DFT results

compound	space group	system	theory	result
CuIn$_3$Sb$_2$Te$_2$	P-4m2, No. 115	temperature: 300	Boltzmann equation in PET-MAD, on a structure that the potential relaxed and DFT didn't	Tr(κ$_L$)/3 at 300 K (BTE, ML interatomic potential) 8.27 W m-1 K-1; largest eigenvalue of the κ$_l$ tensor at 300 K (MLIP + BTE) 8.77 W m-1 K-1; Boltzmann-transport lattice thermal conductivity κ$_l$ along the poorest-conducting direction at 300 K from a machine-learned force field 7.29 W m-1 K-1; κ$_L$ anisotropy (max/min) at 300 K from the phonon BTE with an ML potential 1.20; κ$_L$,avg (300 K, isotopically pure, BTE, MLIP) 8.35 W m-1 K-1; phonon ⟨Γ/ω⟩ at 300 K (MLIP, BTE) 1.18 %
Sr$_2$Pb$_3$O$_8$	C2/m, No. 12	(110) face	r2SCAN	E$_{surf}$ 0.87 J m⁻²